Calculations on Fr<sub>2</sub>MnI<sub>2</sub>Cl<sub>4</sub> (I4/mmm, tetragonal) with HSE06 yield a hole effective mass (harmonic mean over directions) of 0.544 m₀ and a largest local magnetic moment (spin contribution) of 3.734 Bohr magnetons.